## CoTeS (No. 156)
SevenNet-0 (machine-learned potential) results
remark: doubtful: it includes the strain energy of another functional's geometry
formation energy: -0.3 eV per atom

## Mg3Zn4O7 (No. 44), Cl incorporated on the O sublattice (site 4 of 4), 1 in 14
LAK results
calculated largest spacing between adjacent energy levels near the Fermi level: 2.264 eV
calculated occupied-unoccupied gap: 0.000 eV

## ordered Ag3In0.5Al0.5(11-20) surface (No. 148), 3.8 Å film
DFT-LDA results
workfunction: 4.7 eV

## ordered Cd0.6Zn0.4S0.6Te0.4(010) surface (No. 8), 8.3 Å film
vdW-DF2 results
conduction band minimum below the vacuum level: 4.4 eV

## Ta4Mo3Ir (Pmmm)
PET-OMAD-S (machine-learned potential) results
incompressibility: 234 GPa

## CaTiO3(10-11) surface (No. 148), 13.1 Å film
HSE06 hybrid DFT results
calculated minimum direct energy gap: 5.057 eV
lab value: bulk CaTiO3 (orthorhombic perovskite, Pnma): smallest direct gap 3.5 eV (Gamma-Gamma, approximate)

## Heusler FeCo2Ga
r²SCAN+SOC results
net magnetization: 1.3 μB/atom
lab value: saturation moment per atom 1.29 μB

## ordered SnPbSe0.5Te1.5 (No. 8)
HSE06 hybrid DFT results
calculated E_gap: 0.5 eV

## Ba3As(11-20) surface (No. 166), 4.6 Å film
HSE06 hybrid DFT results
density of electronic states g(E) within roughly 0.2 eV on either side of the Fermi level: 0.930 states/eV per atom

## Ba4AsP (P4/mmm)
r2SCAN meta-GGA results
density of electronic states g(E) within roughly 0.2 eV on either side of the Fermi level: 0.609 states/eV per atom

## Fe4PdNi5 (Pmmm)
DFT-LDA results
remark: doubtful: it includes the strain energy of another functional's geometry
formation energy: 0.0 eV per atom

## Nb8Ir (No. 139)
r2SCAN meta-GGA results
formation energy: -0.2 eV per atom

## TaN(110) surface (No. 109), 13.3 Å film
r2SCAN meta-GGA results
surface formation energy: 3.2 J m⁻²

## InZnVF6(11-20) surface (No. 149), 10.7 Å film
HISS results
calculated E_gap: 4.0 eV

## Ti5Ru4Cu(110) surface (No. 83), 14.4 Å film
r²SCAN+SOC results
workfunction: 3.8 eV

## Heusler TiPd2In(110) surface, 11.2 Å film
r2SCAN meta-GGA results
density of electronic states g(E) within roughly 0.2 eV on either side of the Fermi level: 0.772 states/eV per atom

## L10 VIr (P4/mmm), Ag substituting for Ir, 1 in 16
DFT (PBEsol) results
density of electronic states g(E) within roughly 0.4 eV on either side of the Fermi level: 0.989 states/eV per atom

## Cr4AuGeC2(11-20) surface (No. 187), 7.2 Å film
DFT (PBEsol) results
surface formation energy: 2.5 J m⁻²

## WH (No. 164)
r2SCAN meta-GGA results
length of lattice vector a: 2.928 Å
cell parameter along the c axis: 4.729 Å

## Ag2Cd4Tl2S7Cl (No. 8), far pair
TM results
calculated largest spacing between adjacent energy levels near the Fermi level: 0.582 eV
calculated occupied-unoccupied gap: 0.107 eV

## Fr4RbBr5(001) surface (No. 71), 12.8 Å film
HISS results
calculated minimum direct energy gap: 4.919 eV

## Ni5Ge3 (No. 193), neutral Ni self-interstitial, 32-atom cell
r2SCAN meta-GGA results
maximum host-atom displacement: 0.269 Å

## Sr2ZnNBi (No. 11)
r2SCAN meta-GGA results
remark: doubtful
electron effective mass m*: 0.65 mₑ

## Au2Ga2Sb(0001) surface (No. 194), 19.2 Å film
PBEsol+D3(BJ) results
remark: doubtful
density of electronic states g(E) within roughly 0.2 eV on either side of the Fermi level: 0.273 states/eV per atom